Calculated properties

r2SCAN on HSE06 geometries predicts that a nearest-neighbor Al$_\text{Si}$–B$_\text{C}$ pair in zinc-blende silicon carbide (3C polytype, charge -1, spin 1/2, about C3v symmetry, nucleus: Si with 4 C at 1.86 to 1.90 Å, 4.89 Å from the atom with the most spin, mean of 3 alike) (remark: the isotropic part lacks core polarization) has a Fermi-contact hyperfine coupling a for silicon-29 of -6.79 MHz and an anisotropic ²⁹Si hyperfine constant b (A∥ = a + 2b) of -1.41 MHz.
HSE06 hybrid DFT predicts that a nearest-neighbor Pt$_\text{Si}$–S$_\text{Si}$ pair in c-silicon (charge 0, spin 1, about C3v symmetry, nucleus: Si with 4 Si at 2.36 Å, 3.8 Å from the atom with the most spin, mean of 6 alike) (remark: the ground state is unsure; sensitive to the k-mesh; rough, as it's sensitive to the k-mesh; the isotropic part lacks core polarization) has a Fermi-contact hyperfine coupling a for silicon-29 of -20.8 MHz and an anisotropic ²⁹Si hyperfine constant b (A∥ = a + 2b) of -1.94 MHz.